compound & space group & functional & result \\
\hline
trigonal Sc9Mg3O2 & P-3m1 & r²SCAN & density 3.04 g/cm³; energy above competing phases 36 meV/atom; cohesive energy 4.28 eV/atom; states at Fermi level 0.83 per eV per atom \\
hexagonal LaPd4B & P6/mmm & r²SCAN & volume 16.6 Å³/atom \\